Nb8Ru (I4/mmm), (1 0 1) surface plane, film 6.1 angstroms in thickness by r2SCAN+SOC (remark: doubtful: it includes the strain energy of another functional's geometry) => surface energy 2.71 J/m²
CaCrO3 (Pnma), (0 0 1) surface plane, film 7.8 angstroms in thickness by DFT (PBEsol) (remark: not the ground state) => work function 4.75 eV